DFT results

compound, case, theory, remark, result
interstitial C near the interface of SiO2 on 4H-SiC(11-20), "6.3 Å into the 4H-SiC from interface 2, bonded to 1 C + 2 Si at charge +2, bonded to 1 C + 3 Si at charge -2", HSE06, one site in one model; this method missed its lab check, vertical level above valence band of 4H-SiC (charge +2 to +1) 1.46 eV; relaxation energy after the vertical transition (charge +2 to +1) 0.56 eV; vertical level above valence band of 4H-SiC (charge +1 to +2) 0.35 eV; relaxation energy after the vertical transition (charge +1 to +2) 0.55 eV; mass-weighted displacement ΔQ between the charge states (+2/+1) 1.7 amu^½ Å
interstitial C atom close to the interface between Al₂O₃ and 4H-SiC(0001), "amorphous Al₂O₃ on 4H-SiC(0001̄) (C face), interface no. 2, 1.7 Å from the interface into the Al₂O₃, coordinated by 1 Al + 2 O at q = 0 and by 2 Al + 1 O at q = -4", HSE06, one site in one model; includes a wider rearrangement of the stack; its rebonding leaves an atom further out short of a bond; involves a charge that breaks a bond of the interface's own; the defect moves or rebonds away from this site; not converged with the cell's size; this method missed its lab check; includes rebonding, vertical level above valence band of 4H-SiC (charge 0 to -1) 3.55 eV; relaxation energy after the vertical transition (charge 0 to -1) 2.44 eV; mass-weighted displacement ΔQ between the charge states (0/-1) 12.6 amu^½ Å